monoclinic (P21/c) HfO2 with La on 6.25% of the cation sites and F on 3.12% of the anion sites (stress-free, one quasi-random Hf30La2O62F2 cell) was studied in r²SCAN+rVV10, where its ε_r^S (static, mean) equals 18.1, its lowest principal static dielectric constant at constant strain equals 15.1, its second-largest principal static permittivity at constant strain equals 18.6 and its largest principal low-frequency dielectric constant, clamped (fixed strain) equals 20.5.

Within r²SCAN+rVV10, the reaction [C5H7O2]* + Hf(NMe2)4 → NMe2* + [C5H7O2]Hf(NMe2)3* (Hf(NMe2)4 = tetrakis(dimethylamido)hafnium) at a full inhibitor layer of acetylacetone (enol) (bound by Hacac → C5H7O2* + ½ H2; 3.3 per nm²), less one molecule per cell, on pristine Mo(110) (A = 1.54 nm² per cell) (remark: not checked against measurements; the reference layer relaxed to a lower form) is found to have an apparent activation energy relative to the separated reactants of 0.19 eV, a ΔE‡ (from the adsorbed state) of 1.02 eV and a ΔE, separated reactants → adsorbed products of -0.23 eV.

Within scalar-relativistic ωB97M-V, the isolated neutral Co–Cd diatomic system (lowest state found, head-on (180° c.m. scattering), c.m. energies) (remark: not checked against measurements) is found to have a classical turning point at 1000 eV of 0.610 Å and a classical turning point at 3000 eV of 0.4377 Å.

Within PBEsol + transition-state theory with r²SCAN vibrations, niobium disilicide (NbSi2) [P6_222, no. 180] (Nb-rich by 0.2 at.%) (remark: the same calculation in r2SCAN missed its lab check on diffusion in compounds; a lower path may exist) is found to have an activation energy for net-transport (non-tracer) diffusion of Nb along the c axis at 300 °C of 1.61 eV, a log10 of the mass-transport (non-tracer) diffusion coefficient of Nb along the c axis in cm²/s at 100 °C of -27.5, a log10 of the mass-transport (non-tracer) diffusion coefficient of Nb along the c axis in cm²/s at 300 °C of -19.8 and a log10 of the mass-transport (non-tracer) diffusion coefficient of Nb along the c axis in cm²/s at 400 °C of -17.8.

Within transition-state theory on optB88-vdW//r²SCAN+rVV10, the reaction Mo(CO)6 → Mo(CO)5* + CO* at a full inhibitor layer of pyrrole (bound by pyrrole → C4H4N* + ½ H2; 4.7 per nm²), less one molecule per cell, on bare W(110) (1.48 nm² cell, gas at 10 Pa) (remark: not checked against measurements; from a constrained structure, not a true saddle; with estimated vibrations) is found to have an Arrhenius E_a of the reaction from the adsorbed state at 250 °C of 0.85 eV, a log10(k/s⁻¹) from the adsorbed state at 250 °C of 4.9, a log10 k_r (reverse reaction, k_r in s⁻¹) at 250 °C of 0.5 and a log10 of the one-way (forward) rate per site in s⁻¹ at 250 °C, with no reverse reaction of -0.6.

interstitial Ir in amorphous HfSiO4 (averaged over the lowest-energy site in each cell) was studied in DFT-r2SCAN (remark: not checked against measurements; a learned potential made the glass), where its (2+/3+) level relative to the valence band maximum equals 1.28 eV, its (+/2+) level relative to the valence band maximum equals 1.62 eV, its (0/+) level relative to the valence band maximum equals 2.55 eV and its (-/0) level relative to the valence band maximum equals 2.67 eV.

H2O adsorbed on a full inhibitor layer of bis(dimethylamino)dimethylsilane (bound by SiMe2(NMe2)2 + H* → SiC4H12N* + C2H7N; 1.4 per nm²) on Cu2O(100) with 5.6 bridging OH per nm² (a model of copper's native oxide) (1.43 nm² cell) was studied in r²SCAN+rVV10, where its nearest-neighbor distance from the molecule's O to surface H equals 1.93 Å, its nearest-neighbor distance from the molecule's H to surface O equals 2.04 Å and its net QTAIM (Bader) charge of the adsorbed species equals -0.02 e.

The reaction RuCp2 → Ru(C5H5)* + C5H5* (RuCp2 = bis(cyclopentadienyl)ruthenium) on ruthenium (0001) surface with an ordered (2×2) oxygen adlayer in hcp hollows at 1/4 monolayer coverage (A = 1.01 nm² per cell) was studied in RPBE//r²SCAN+rVV10 (remark: r2SCAN+rVV10 missed its lab check on barriers; the saddle covers only part of the step), where its ΔE‡ (from the adsorbed state) equals 1.77 eV and its apparent activation energy relative to the separated reactants equals 2.20 eV.

Within r²SCAN+rVV10, a capacitor at V = 0 (film: wurtzite Al0.67Sc0.33N (0001), both electrodes: TiN (111) with Ti termination) (8 cation planes thick, ordered alloy with zigzag chains of the rarer cation, rock-salt TiN strained to fit the film, abrupt single-domain model, with 1/3 N removed for each outermost cation at its top interface, polarized toward the top interface) (remark: not checked against measurements; the electrode is strained by up to 5.6%) is found to have an out-of-plane electric field in the film (negative when opposite to the polarization) of -0.1 MV/cm.

Within scalar-relativistic r²SCAN, the isolated neutral As–Pb diatomic system (lowest-lying state found, rV(r)/(Z_1Z_2) in atomic units) (remark: not checked against measurements; lacks spin-orbit coupling, which matters here) is found to have a Coulomb screening factor for atoms 1.8 Å apart of 0.000199, a Coulomb screening factor for atoms 2 Å apart of -6.9e-06 and a Coulomb screening factor for atoms 2.2 Å apart of -0.000102.

Within rev-vdW-DF2, the Ge_Co defect 4.3 Å beneath the Co/Si-terminated (100) surface of CoSi is found to have a Ge height above the topmost atoms of the clean surface of -4.31 Å, a distance of Ge from the ideal lattice position of 0.05 Å, a r(Ge–nearest Si) of 2.51 Å, a r(Ge–nearest Co) of 2.54 Å, a net Bader charge of Ge of 0.02 e and a maximum host-atom displacement of 0.26 Å.

Within r²SCAN+rVV10, polar orthorhombic (Pca21) HfO2 with uncompensated vacancies on 1.56% of the O sites (stress-free, Hf32O63 cell, uniform polarization reversal through the tetragonal structure) is found to have a mean anion–cation relative displacement of 0.588 Å and an effective charge per anion over the polarisation reversal path of -1.95 e.

Within RPBE ΔSCF on r²SCAN+rVV10 geometries, an O atom (bonded to C, and to Ti of the surface; accepting an H bond from O) of intact adsorbed acetylacetone (enol) on pristine TiN(100) (adsorbed at an areal density of 0.86/nm²) (remark: its lab check passed, but had no case like this) is found to have an O 1s binding energy (referenced to the Fermi level, calibrated to one measured line) of 531.28 eV.

The reaction SiCl4(g) + H* → SiCl3* + HCl(g) (exchange with a surface group; the two bonds swap partners) at a surface Si atom on H-covered Si(110) (A = 1.25 nm² per surface cell) was studied in RPBE//r²SCAN+rVV10 (remark: not checked against measurements), where its transition-state energy relative to the adsorbed state equals 3.18 eV, its TS energy vs. separated reactants equals 3.34 eV, its energy barrier of the reverse surface reaction, from adsorbed products equals 2.14 eV and its effective energy barrier including the desorption step (largest climb from any state to any later state) equals 3.34 eV.

the reaction Mo(CO)4(PF3)⁺(g) → Mo(CO)4(g) + PF3⁺(g) was studied in ωB97M-V//ωB97X-D3(BJ) (remark: not checked against measurements; far from the other functionals), where its energy of dissociation at 0 K equals 4.94 eV.

the [MoO3(C2H3O2)2(H2O)]²⁻ anion in water (distorted octahedral, singlet, ligand bound by 2 carboxyl O; ligand, in any protonation state: acetate) was studied in B3LYP-D4/C-PCM with no outer waters, where its O–H bond length of the H with the most positive partial charge equals 1.000 Å, its vibrational zero-point energy equals 356.3 kJ mol⁻¹ and its molybdenum coordination number (CN) equals 6.

Within harmonic transition-state theory on r²SCAN+rVV10//rev-vdW-DF2, H transfer from N2H4* to hfac* to form Hhfac* and NH2NH* on the Cu(111) surface (Hhfac: hexafluoroacetylacetone (enol), hfac: hexafluoroacetylacetonate) (remark: the same calculation in rev-vdW-DF2 missed its lab check on barriers; a lower minimum lies just before the saddle) is found to have a log10 of the forward rate constant in s⁻¹ at 200 °C, per site at unit coverages of 6.1, a log10 of the forward rate constant in s⁻¹ at 300 °C, per site at unit coverages of 7.0 and a log10 of the forward rate constant in s⁻¹ at 400 °C, per site at unit coverages of 7.6.

Within LAK on r²SCAN geometries, an O atom (bonded to 1 In and 2 Ga at 1.79 to 2.26 Å) in reduced-density amorphous InGaZnO4 (ρ = 5.24 g cm⁻³) (pristine structure from quench run 3) (remark: such values missed their lab check; a learned potential made the glass) is found to have an oxygen-17 quadrupolar coupling C_Q of -5.07 MHz.

Within DFT-PBEsol, interstitial Co (Co_i) in monoclinic hafnium dioxide [P2_1/c, no. 14] (ground-state configuration along the migration path) (remark: a rival form or path lies close; not checked against measurements) is found to have a relaxation volume in charge state +2 with the Fermi level at the valence band maximum of 4.8 Å^3 and a trace of the relaxation volume tensor for q = +2, E_F at the CBM of 7.8 Å^3.

An Y-on-Zr substitution (Y_Zr) in ferroelectric orthorhombic zirconium oxide (each chemical potential set to the energy per atom of the pure element) was studied in DFT-HSE06 (remark: a hybrid suits this metal reservoir poorly; not checked against measurements), where its defect formation energy with E_F halfway between the VBM and CBM equals 0.54 eV, its defect charge state q (E_F at midgap) equals -1 e, its formation energy at the VBM for charge state +1 equals 1.60 eV and its formation energy at the VBM for charge state -1 equals 3.30 eV.

A Mo atom (in F4Mo; bonded to 4 F, and to Co of the surface) of reacted MoF6 (split into F4Mo (on Co and Si) and 2 × F (on Si)) on adsorbate-free CoSi2(111) cut to expose an intact Si-Co-Si sandwich layer (adsorbed at an areal density of 0.91/nm²) was studied in r²SCAN ΔSCF on r²SCAN+rVV10 geometries (remark: its lab check passed, but had no case like this; its calibration, in a metal, may not carry over; other products may be lower; less sure for a transition metal in a compound), where its Mo 3d5/2 binding energy (referenced to the Fermi level, calibrated to one measured line) equals 229.99 eV.

A C atom (bonded to H and 3 C; one of 3 alike) of gaseous triisobutylaluminium (Al(iBu)3) (isolated gas-phase molecule) was studied in HSE06 ΔSCF on r²SCAN+rVV10 geometries (remark: its lab check passed, but lacked some of these elements), where its C 1s binding energy (referenced to the vacuum level, calibrated to one measured line) equals 290.40 eV and its C 1s CLS relative to C coordinated to 4 H in an isolated CH4 molecule equals -0.44 eV.

Within rev-vdW-DF2 with HSE06 band edges, Mg on Al's site in ScAl7N8 [Cm] (an ordered alloy, on the 2a site with 4 N neighbours at a mean 1.91 Å, with the pure elements as reservoirs) (remark: not checked against measurements) is found to have a defect formation energy with E_F halfway between the VBM and CBM of 1.58 eV and a defect charge state q (E_F at midgap) of -1 e.

Within PW6B95-D3(BJ)//ωB97X-D3(BJ), the gas-phase ligand exchange Ir(acac)(CO)2 + Zn(C2H5)2 → Ir(C2H5)(CO)2 + Zn(C2H5)(acac) (acac: acetylacetonate) (remark: not checked against measurements; DFT didn't confirm the whole path; part of the path wasn't followed, so the barrier may be higher) is found to have a 298 K enthalpy of the transition structure on the singlet PES relative to infinitely separated reactants of 23.3 kJ mol⁻¹.